Compound & Space group & Method & Ni–neighbour distance averaged over the 4 closest atoms [Å] \\
\hline
Sc$_2$Ni$_5$RhB$_4$ & Cmmm, no. 65 & DFT-r2SCAN & 2.079 \\